DFT results

## clean (100)-oriented TiN surface, (2,4-dimethylpentadienyl)(ethylcyclopentadienyl)ruthenium adsorbed on a full inhibitor layer of acetic acid (bound by AcOH → C2H3O2* + ½ H2; 5.6 per nm²), less one molecule per cell,, surface cell area 1.78 nm²
optB88-vdW//r2SCAN+rVV10 results
remark: not checked against measurements
molecular ΔE<sub>ads</sub> (negative for binding): -1.45 eV

## InGaZnO<sub>4</sub> (amorphous), O atom (bonded to 2 In and 1 Ga; 2.60 Å from the defect) at an O vacancy holding one H (charge +1; as H on metal; the missing O was bonded to 2 Ga and 1 Zn; nearest metals Ga at 1.8 Å, Zn at 2.0 Å, Ga at 2.8 Å, Zn at 3.2 Å and In at 3.3 Å)
LAK on r2SCAN geometries results
remark: such values missed their lab check; a learned potential made the glass
¹⁷O quadrupolar coupling constant C_Q: 4.98 MHz

## SiO<sub>2</sub> on (001)-oriented Si<sub>0.75</sub>Ge<sub>0.25</sub> strained to match the silicon lattice, O atom (bonded to 2 Si at 1.61 Å with an angle of 149°; 3.2 Å from the defect's centre; 0.8 Å into the amorphous SiO2 from the interface) at a Si dangling bond (backed by two Si and one Ge, a model of the Pb1 centre) (charge 0; spin moment 1 μB; 1.0 Å into the Si0.75Ge0.25 from the interface) in a stack
PBEsol ΔSCF on HSE06 geometries results
remark: atoms' shifts narrowly missed their lab check; one small model of the interface; the alloy is an ordered stand-in
O 1s chemical shift due to initial-state effects, relative to the same atom in the defect-free system: -0.04 eV
final-state contribution to the O 1s core-level shift relative to the same atom without the defect: -0.04 eV

## two-atom system of uncharged F and Cd in free space, ΔE = E<sub>pair</sub> − ΣE_atom, lowest electronic state identified
scalar-relativistic r2SCAN results
remark: not checked against measurements
two-body interaction energy at 0.2 Å separation: 8069.9 eV
two-body interaction energy at 0.25 Å separation: 4974.5 eV
two-body interaction energy at 0.3 Å separation: 3250.9 eV
two-body interaction energy at 0.35 Å separation: 2243.8 eV
two-body interaction energy at 0.4 Å separation: 1614.1 eV
two-body interaction energy at 0.45 Å separation: 1180.0 eV

## SiI<sub>3</sub>N(C(CH<sub>3</sub>)(NCH<sub>3</sub>))(CH<sub>3</sub>)* → SiI<sub>2</sub>N(C(CH<sub>3</sub>)(NCH<sub>3</sub>))(CH<sub>3</sub>)* + I* on the Ru/Si-terminated (110) surface of CsCl-type RuSi
rev-vdW-DF2 results
breaking Si-I bond distance at the TS: 2.73 Å
imaginary frequency of the transition state (magnitude, rigid slab): 26 cm-1
q<sub>Bader</sub>(ads) at the TS: -0.14 e
zero-point energy correction to the forward activation energy: -0.03 eV

## monoclinic (P21/c) Hf<sub>0.5</sub>Zr<sub>0.5</sub>O<sub>2</sub> with Al on 6.25% and Sc on 6.25% of cation sites and compensating vacancies on 3.12% of O sites, fully relaxed, single Hf<sub>14</sub>Zr<sub>14</sub>Al<sub>2</sub>Sc<sub>2</sub>O<sub>62</sub> SQS
HSE06 results
average clamped static dielectric constant: 18.2
smallest principal component of the clamped static dielectric tensor: 15.6
middle principal static relative permittivity at fixed strain: 18.9
largest principal static ε<sub>r</sub> at constant strain: 20.0

## substitutional N_O in the Ti<sub>3</sub>AlC(001)-electrode/a-HfO<sub>2</sub>/Ti<sub>3</sub>AlC(001)-electrode stack, 1.6 Å from the outermost atomic plane of the electrode at interface 1, coordinated by 1 Al and 2 Hf, 7.2×10¹³ cm⁻²
HSE06 results
remark: one site in one model; run without spin
number of electrons the electrode gains from the defect, from Bader analysis: -0.41
charge state of the N atom by Bader charge partitioning: -2.00 e

## amorphous Ga-Zn mixed oxide with a molar Ga-to-Zn ratio of 1:5, O atom (bonded to 1 Ga and 3 Zn; 2.67 Å from the defect) at an O vacancy holding one H (charge +1; as H on metal; the missing O was bonded to 1 Ga and 2 Zn; nearest metals Ga at 1.9 Å, Zn at 2.0 Å, Zn at 2.6 Å, Zn at 2.8 Å and Zn at 2.9 Å)
r2SCAN results
remark: such values missed their lab check; a learned potential made the glass; includes a lasting rearrangement of the glass
¹⁷O quadrupolar coupling constant C_Q: 2.53 MHz
quadrupolar asymmetry: 0.62

## Ru2Si (Pnma), free-standing 0.45 nm diameter [010] nanowire, 5 atoms per repeat, as Ru3Si2, 300 K, current along the wire
r2SCAN results
remark: not checked against measurements; magnetic here, unlike the bulk, perhaps spuriously; a lower magnetic state may have been missed
G<sub>ball</sub>: 1.60 G₀
Sharvin conductance per unit cross section G<sub>Sh</sub>/A: 0.762 ×10¹⁵ S/m²
per-area ballistic conductance ratio (G/A)/(G/A)_bulk: 1.01
σ/σ<sub>bulk</sub> (same constant τ): 1.71
percentage of ballistic conductance carried by majority-spin electrons: 39 %

## gaseous Cu(CO)3⁺, singlet, cation of: tricarbonylcopper
ωB97X-D3(BJ) results
zero-point energy E<sub>ZP</sub>: 0.609 eV
lowest normal-mode frequency (harmonic): 58 cm-1
highest harmonic frequency: 2342 cm-1

## the gas-phase dissociative electron attachment e⁻ + SiHFClBr → SiHFCl + Br⁻
r2SCAN-D4//ωB97X-D3(BJ) results
remark: not checked against measurements
0 K thermochemical limit for the reaction: 0.70 eV

## the reaction Al(CH3)F* → AlF* + CH3* on Mo(321)
r2SCAN+rVV10//rev-vdW-DF2 results
remark: this method puts whole depositions too far uphill
energy of reaction with all species adsorbed separately: -0.62 eV